## Mg2HfIn [P4/mmm], neutral Mg vacancy, 32-atom cell
HSE06 results
density of states within about 0.4 eV of the Fermi level: 0.386 states/eV per atom